Computed values

When ordered Zn0.25Cd0.25Hg0.5S in Pm (2/2 superlattice) is calculated with PBEsol (remark: doubtful: the gap is so narrow that the bands may be inverted), the hole effective mass m_h* harmonically averaged over directions is 0.130 mₑ.
We ran PBE on CoNiSi2 in Pmm2 and found that its magnetic moment per atom is 0.09 μ_B/atom.
We ran WC on SrCaCo2O4 in P4/mmm (1 + 1 superlattice) (remark: doubtful: it includes the strain energy of another functional's geometry) and found that its formation energy from the elements is -1.91 eV atom⁻¹.
We ran PBE+D3(BJ) on MoVS2Se2 in P3m1 and found that its electronic density of states near the Fermi level (within about 0.4 eV) is 0.294 states/eV per atom, its spin polarization P close to the Fermi level is -20.32 % and its maximum local spin moment is 0.714 μ_B.